Computed values

With transition-state theory on r2SCAN+rVV10 (no better than guessing on published processes), we obtain for the initial uptake of isopropoxodimethylaluminium after the inhibitor (dimethylamino)trimethylsilane (100 Pa; a layer with a one-molecule gap in each cell wherever it stays) on clean W(110) compared with amorphous SiO2 with an OH density of 4.1 nm⁻² (precursor pressure of 10 Pa) (remark: this method missed its lab check on sticking probabilities; first steps on ideal surfaces, not a film's selectivity; one patch of a glass that a learned potential made; the reference surface relaxed to a lower form; the slab has a lower form; this approach missed its lab check on selectivity; uptake on SiO2 is rough; uptake on W(110) may be too high) a log10 of the uptake rate ratio of W(110) to SiO2 at 150 °C of 0.0 and a log10 of the uptake rate ratio of W(110) to SiO2 at 250 °C of 0.3.